Calculated properties

Ni2Al3 (P-3m1), N at a vacancy of Ni near Ni on Al's site, replacing one 2d Al atom by RPBE (remark: not checked against measurements) -> formation energy relative to that of interstitial N next to a vacancy of Al, vacancy on the 2d Al site -0.53 eV